First-principles data

| Compound | Space group | Functional | Remark | Bulk modulus [GPa] |
|---|---|---|---|---|
| tetragonal Cr2CoNi5 | I4/mmm, no. 139 | MEAM (force field) | - | 199 |
| AcLaTl2TeSe3 | Pm | DFT-HSE06 | - | 31 |
| Ni7Cu2 | P-62m | MACE-MPA-0 (machine-learned potential) | - | 176 |
| trigonal WTiC2 | P31m, no. 157 | MACE-MPA-0 (machine-learned potential) | - | 270 |
| monoclinic MgGaAs | C2, no. 5 | MACE-MPA-0 (machine-learned potential) | doubtful | 53 |
| tetragonal Sr4CaBi2O2 | P4/mmm, no. 123 | DFT-r2SCAN | - | 47 |
| orthorhombic TiW5PtAl | Pmm2, no. 25 | EAM (force field) | - | 258 |
| triclinic Zn4Al3InN4O4 | P1, no. 1 | MACE-MPA-0 (machine-learned potential) | - | 145 |